Calculated properties

LAK on r²SCAN geometries run on low-density amorphous structure of InGaZnO4 at 5.24 grams per cubic centimetre, O atom (bonded to 2 Ga and 1 Zn; 3.94 Å from the defect) at an O vacancy holding two H (charge +2; as one H on metal and a hydroxyl; the missing O was bonded to 2 In and 2 Zn; nearest metals Zn at 1.9 Å, Zn at 2.0 Å, In at 2.3 Å, In at 2.7 Å and Ga at 3.5 Å) (remark: such values missed their lab check; a learned potential made the glass) finished: ¹⁷O NMR quadrupolar coupling parameter C_Q = 5.36 MHz
LAK on r²SCAN geometries run on amorphous In-Ga-O with In:Ga = 1:5, In atom (neighbours O at 2.08, 2.12, 2.14, 2.23 and 2.25 Å; nearest metal Ga at 3.09 Å; 5.1 Å from the defect) at an O vacancy (charge +1; the missing O was bonded to 3 Ga; nearest metals Ga at 1.8 Å, Ga at 2.2 Å, Ga at 2.2 Å, Ga at 2.7 Å and Ga at 3.4 Å) (remark: not checked against measurements; a learned potential made the glass; the isotropic part lacks core polarization; this form is never the stable one in HSE06) finished: isotropic hyperfine parameter a for In-115 = 64.5 MHz, ¹¹⁵In hyperfine coupling tensor principal component (smallest in magnitude) = 63.0 MHz, ¹¹⁵In A-tensor principal value (middle by absolute value) = 63.3 MHz, A_max(¹¹⁵In) (hyperfine principal value of largest magnitude) = 67.1 MHz
harmonic transition-state theory on optB88-vdW//rev-vdW-DF2 run on cyclo[C(CH2CH3)(SiI2)CHCHCHCH]* decomposition to adsorbed ethylcyclopentadienyl and SiI2* over Ni/Si-terminated NiSi(111) (remark: the same calculation in rev-vdW-DF2 missed its lab check on barriers; the surface itself rearranges; a bond is so stretched that an adsorbate may be little more than its pieces) finished: base-10 logarithm of the per-site reverse rate constant in s⁻¹ at 300 °C and unit coverages = 2.9
r²SCAN-D4//ωB97X-D3(BJ) run on gas-phase electron-impact dissociative ionization SeCl(NH2) + e⁻ → Cl⁺ + Se(NH2) + 2e⁻ (remark: not checked against measurements) finished: 0 K thermochemical threshold energy = 15.63 eV